DFT results

r2SCAN gives GdYIn2Al4 in P4/mmm, no. 123 a volume of 21 Å³ per atom. r2SCAN gives BaZrPI in R3m, no. 160 a volume of 29 Å³ per atom. r2SCAN+D3(BJ) gives ZrTe2 in Pa-3, no. 205 a volume of 30 Å³ per atom. PBEsol predicts that Pd12In2AlGa in I4/mmm has a volume of 15 Å³ per atom. r2SCAN predicts that Cd4SSe2Te in R3m, no. 160 (remark: doubtful) has a volume of 24 Å³ per atom. SG4 gives Rb2AsSnH in P2_1/m, no. 11 a volume of 31 Å³ per atom. MS0 gives Hf8Ru3Au in P4/mmm a volume of 18 Å³ per atom. HSE06 predicts that SrMoS3 in Pm-3m, no. 221 (P = 1.5 GPa) has a volume of 21 Å³ per atom. TM gives NbCo2Pt in Fm-3m, no. 225 a volume of 13 Å³ per atom. B3LYP gives Mg6Si2NF in Fm-3m, no. 225 ((111) biaxial strain, ε = +0.8%) a volume of 16 Å³ per atom. PBEsol predicts that TlSe-type InGaTe2 (under uniaxial strain of +3% in the [100] direction) has a volume of 29 Å³ per atom. rVV10 predicts that SrBi4O6Br2 in I4/mmm, no. 139 has a volume of 20 Å³ per atom.